{"formula": "disodium cyanamide (Na₂CN₂)", "sg": "C2/m", "case": "hole-type charge carriers", "xc": "HSE06+SOC", "Seebeck coefficient at 600 K (doping 1e+18 per cm³) [μV/K]": 852, "Seebeck coefficient at 600 K (doping 1e+19 per cm³) [μV/K]": 654, "Seebeck coefficient at 600 K (doping 1e+20 per cm³) [μV/K]": 456, "Seebeck coefficient at 600 K (doping 1e+21 per cm³) [μV/K]": 266}
{"formula": "cubic zinc indium sulfide", "sg": "Fd3̄m", "case": "conduction-band electrons", "xc": "r²SCAN+SOC", "highest power factor over relaxation time (with a coefficient of at least 100 microvolt per K, 300 K) [×10¹⁰ W/(m K² s)]": 1.6, "highest power factor over relaxation time (with a coefficient of at least 100 microvolt per K, 600 K) [×10¹⁰ W/(m K² s)]": 25}
{"formula": "scheelite thorium germanate", "case": "conduction-band electrons", "xc": "r²SCAN+SOC", "Seebeck coefficient at 300 K (doping 1e+18 per cm³) [μV/K]": -441, "Seebeck coefficient at 300 K (doping 1e+19 per cm³) [μV/K]": -248, "Seebeck coefficient at 300 K (doping 1e+20 per cm³) [μV/K]": -93, "Seebeck coefficient at 300 K (doping 1e+21 per cm³) [μV/K]": -79}
{"formula": "ullmannite-type BiIrTe", "xc": "DFT (r2SCAN)", "mean on site force constant (Bi) [N/m]": 177, "mean on site force constant (Ir) [N/m]": 212, "mean on site force constant (Te) [N/m]": 183}
{"formula": "Mn2GeSe4", "sg": "I-42m", "case": "at 300 K", "xc": "r²SCAN+rVV10", "median free path (heat carriers) [nm]": 49, "median speed (heat carriers) [km/s]": 1.7, "median lifetime (heat carriers) [ps]": 24}
{"formula": "AgIn₃Se₅", "sg": "P1", "xc": "r²SCAN+rVV10 and r²SCAN", "largest shear thickness coupling k2 [%]": 3.0, "largest clamped film e31f [C/m²]": 0.26, "largest harvesting figure [GPa]": 0.72}
{"formula": "YAgP2Se6", "sg": "P-31c", "xc": "r²SCAN+rVV10 and r²SCAN", "strongest infrared line [cm-1]": 434, "strongest infrared line's intensity [km/mol]": 1207, "total infrared intensity [km/mol]": 1992, "highest polar longitudinal frequency [cm-1]": 453}
{"formula": "CuAlTeSe", "sg": "I212121", "case": "electrons", "xc": "r²SCAN+SOC", "highest power factor over relaxation time (with a coefficient of at least 100 microvolt per K, 600 K) [×10¹⁰ W/(m K² s)]": 4.5, "highest power factor over relaxation time (with a coefficient of at least 100 microvolt per K, 900 K) [×10¹⁰ W/(m K² s)]": 12}
{"formula": "Ca₃BN₃", "sg": "P6₃/m", "xc": "DFT (r2SCAN)", "mean phonon frequency (Ca) [cm-1]": 228, "mean phonon frequency (B) [cm-1]": 698, "mean phonon frequency (N) [cm-1]": 486}
{"formula": "Sr₂CdWO₆", "sg": "P2₁/c", "case": "hole-type charge carriers", "xc": "r²SCAN+SOC", "highest power factor over relaxation time (300 K) [×10¹⁰ W/(m K² s)]": 23, "highest power factor over relaxation time (600 K) [×10¹⁰ W/(m K² s)]": 28, "highest power factor over relaxation time (900 K) [×10¹⁰ W/(m K² s)]": 27}
{"formula": "BaB₂C₂", "sg": "I4/mcm", "case": "at T = 300 K", "xc": "DFT (r2SCAN)", "lattice thermal conductivity (a) [W/(m K)]": 42, "lattice thermal conductivity (b) [W/(m K)]": 42, "lattice thermal conductivity (c) [W/(m K)]": 17}
{"formula": "scandium aluminate perovskite", "case": "Al(2p3/2) photoemission peak", "xc": "hybrid DFT (HSE06)", "binding energy from the valence band top [eV]": 70.69}
{"formula": "Ag2AlBS4", "sg": "I-4", "xc": "DFT (r2SCAN)", "strongest infrared line [cm-1]": 604, "strongest infrared line's intensity [km/mol]": 1277, "total infrared intensity [km/mol]": 3225, "highest polar longitudinal frequency [cm-1]": 635}
{"formula": "monoclinic Rb₂KYF₆", "case": "conduction-band electrons", "xc": "HSE06+SOC", "Seebeck coefficient at 900 K (doping 1e+18 per cm³) [μV/K]": -556, "Seebeck coefficient at 900 K (doping 1e+19 per cm³) [μV/K]": -359, "Seebeck coefficient at 900 K (doping 1e+20 per cm³) [μV/K]": -174}
{"formula": "BiMnO3", "sg": "Pnma", "xc": "r²SCAN+U", "isochoric specific heat at 298 K [J/(g K)]": 0.334}
{"formula": "TmCuAl", "sg": "P6̄2m", "xc": "DFT (r2SCAN)", "resistivity at 300 K (a) [μΩ cm]": 31, "resistivity at 300 K (c) [μΩ cm]": 21}
{"formula": "NaTiO(AsO4)", "sg": "P21/c", "case": "at 300 K", "xc": "DFT (r2SCAN)", "lattice thermal conductivity [W/(m K)]": 2.8, "isotopically pure lattice thermal conductivity [W/(m K)]": 2.8, "lattice thermal conductivity in 100 nm grains [W/(m K)]": 2.4, "lattice thermal diffusivity [mm²/s]": 1.1, "isochoric heat capacity [MJ/(m³ K)]": 2.55, "heat capacity weighted anharmonic linewidth percent of frequency": 3.6}
{"formula": "BaYAuSe3", "sg": "Cmcm", "case": "holes", "xc": "HSE06+SOC", "Seebeck coefficient at 600 K (doping 1e+18 per cm³) [μV/K]": 530, "Seebeck coefficient at 600 K (doping 1e+19 per cm³) [μV/K]": 335, "Seebeck coefficient at 600 K (doping 1e+20 per cm³) [μV/K]": 170, "Seebeck coefficient at 600 K (doping 1e+21 per cm³) [μV/K]": 68}
{"formula": "Cu₂Ta₄O₁₁", "sg": "C2/c", "xc": "DFT (r2SCAN)", "strongest infrared line [cm-1]": 300, "strongest infrared line's intensity [km/mol]": 4201, "total infrared intensity [km/mol]": 26989, "highest polar longitudinal frequency [cm-1]": 896}
{"formula": "Cu₂BeGeTe₄", "sg": "I4̄", "case": "hole-type charge carriers", "xc": "HSE06+SOC", "Seebeck coefficient at 300 K (doping 1e+18 per cm³) [μV/K]": 407, "Seebeck coefficient at 300 K (doping 1e+19 per cm³) [μV/K]": 215, "Seebeck coefficient at 300 K (doping 1e+20 per cm³) [μV/K]": 88, "Seebeck coefficient at 300 K (doping 1e+21 per cm³) [μV/K]": 30}
{"formula": "rocksalt lead polonide", "case": "at T = 300 K", "xc": "r²SCAN+rVV10", "frequency below which heat is carried (50%) [cm-1]": 33, "frequency below which heat is carried (90%) [cm-1]": 68}
{"formula": "Cu₂CoCrO₄", "sg": "P3̄m1", "xc": "r²SCAN+U", "mean phonon frequency (Cu) [cm-1]": 170, "mean phonon frequency (Co) [cm-1]": 344, "mean phonon frequency (Cr) [cm-1]": 331, "mean phonon frequency (O) [cm-1]": 537}
{"formula": "α-yttrium disilicate", "sg": "P1̄", "case": "hole-type charge carriers", "xc": "HSE06+SOC", "remark": "The holes are so heavy that they may hop rather than move in bands, which the calculation assumes", "Seebeck coefficient at 300 K (doping 1e+18 per cm³) [μV/K]": 714, "Seebeck coefficient at 300 K (doping 1e+19 per cm³) [μV/K]": 515, "Seebeck coefficient at 300 K (doping 1e+20 per cm³) [μV/K]": 316, "Seebeck coefficient at 300 K (doping 1e+21 per cm³) [μV/K]": 115}
{"formula": "SrCaMgP₂", "sg": "Cmc2₁", "xc": "r²SCAN and r²SCAN+rVV10", "remark": "signs depend on the cell's orientation", "ions' part of the Pockels coefficient (r23) [pm/V]": -1.45, "ions' part of the Pockels coefficient (r33) [pm/V]": 0.90, "ions' part of the Pockels coefficient (r42) [pm/V]": -0.73, "ions' part of the Pockels coefficient (r13) [pm/V]": -1.04, "ions' part of the Pockels coefficient (r51) [pm/V]": 0.04}